Computed values

Compound	Space group	Case	Theory	Isomer shift against Ir metal (Ir) [mm/s]
Li₂MnIrO₆	C2	193Ir Mössbauer spectrum	r²SCAN	0.79
CaIr₂Zn₄	I4/mmm	193Ir Mössbauer spectrum	r²SCAN	-0.47
Y₂IrB₆	Pbam	193Ir Mössbauer spectrum	r²SCAN	-0.10
Co₆IrPt	P-6m2	193Ir Mössbauer spectrum	r²SCAN	0.71
Ni₂IrZn	Cmmm	193Ir Mössbauer spectrum	r²SCAN	0.70
La₃IrBr₃	I4₁32	193Ir Mössbauer spectrum	r2SCAN+rVV10	3.77
IrAgIn₄	I4/mcm	193Ir Mössbauer spectrum	r²SCAN	-0.87
La₄IrPd	C2/c	193Ir Mössbauer spectrum	r²SCAN	3.43